Computed values

Mn in fcc Rh (at the Σ3 (112)[1$\bar{1}$0] STGB), Rh-site substitution, solute areal density 1.41 nm⁻² by LDA + Landauer transport (remark: the same calculation in r2SCAN missed its lab check on pure metals' clean boundaries; the solute hardly binds there; the solute's site lies off the boundary plane; what a magnetic solute adds depends strongly on the functional; may not be converged) → solute-induced increase in specific grain boundary resistance 0.036 fΩ m², ASR (area-specific resistance) 0.421 fΩ m², electron reflection coefficient R (mean) 49.1 %, Landauer G/A 1.169 ×10¹⁵ S/m²
Sn substituting for Al at the Σ3 (111)[1-10] symmetric tilt grain boundary in CsCl-type RuAl, 3.24 solute atoms per nm² by r2SCAN + Landauer transport (remark: this method missed its lab check on pure metals' clean boundaries; may not be converged) → solute-induced increase in specific grain boundary resistance -0.4 fΩ m², ASR (area-specific resistance) 1.11 fΩ m², electron reflection coefficient R (mean) 60.5 %, Landauer G/A 0.5470 ×10¹⁵ S/m²
Co substituting for Ti at the (131) twin boundary in C54 TiSi2, 1.37 solute atoms per nm², with a the shortest axis and c the longest by r2SCAN + Landauer transport (remark: this method missed its lab check on pure metals' clean boundaries; may not be converged) → solute-induced increase in specific grain boundary resistance 0.050 fΩ m², ASR (area-specific resistance) 2.00 fΩ m², electron reflection coefficient R (mean) 55.5 %, Landauer G/A 0.2779 ×10¹⁵ S/m²
Σ3 (112)[1$\bar{1}$0] symmetric tilt grain boundary in L1₂ Al$_3$Sc with Mo at the Al site, 1.22 at/nm² of solute by PBEsol + Landauer transport (remark: the same calculation in r2SCAN missed its lab check on pure metals' clean boundaries; may not be converged) → solute-induced increase in specific grain boundary resistance 0.060 fΩ m², ASR (area-specific resistance) 1.80 fΩ m², electron reflection coefficient R (mean) 50.3 %, Landauer G/A 0.2802 ×10¹⁵ S/m²